Computed values

Mn3Al2Ge (Cmmm), (151) surface / r2SCAN meta-GGA / surface energy γ 1.4 J/m²
pyrochlore Sm2Sn2O7 / HSE06 hybrid DFT / mass density 7.44 g cm⁻³ / energy relative to competing phases -101 meV atom⁻¹
FeB2 (Pnma), neutral Fe vacancy, Fe-rich / r2SCAN meta-GGA / formation enthalpy 3.5 eV
Ca2InOsO6 (P2_1/c) / HSE06 hybrid DFT / calculated bandgap 2.4 eV
Sc5Rh2Ga4 (Pbam), (100) surface / r2SCAN meta-GGA / WF 3.5 eV
KSbO3 (R-3) / r2SCAN meta-GGA / incompressibility 77 GPa
Cd2SiO4 (Fddd), no spin / r2SCAN meta-GGA / calculated bandgap 2.2 eV
Mn2Ru3Ga4 (P-3m1) / r2SCAN meta-GGA / mean atomic volume 14 Å³/atom
BaRhAs2 (Cmcm) / r2SCAN+rVV10 / E_f -0.9 eV/atom
ZnSnSb2 (I-42d), (110) surface / r2SCAN meta-GGA (remark: on (110), next to Sb and Sn) / DFT-r2SCAN energy of side-by-side H2 dissociation products -0.33 eV
In16O21(BO3) (P1), NSP calculation / r2SCAN meta-GGA / mean atomic volume 13 Å³/atom
BaSm5Al3Si9ON20 (P1) / r2SCAN meta-GGA / incompressibility 166 GPa